First-principles data

crystal, space group, case, theory, electronic density of states near the Fermi level (within about 0.2 eV) [states/eV per atom]
NbRuCu, P63/mmc, on the lattice of NbRuIr, HSE06, 0.561
Cu2PS4, I-42m, +1.2% biaxial strain in the (001) plane, MGGAC, 0.913
IrCo3Nb4, I4/mmm, -, r2SCAN, 0.945
GeSiC, Cm, -, GAM, 0.089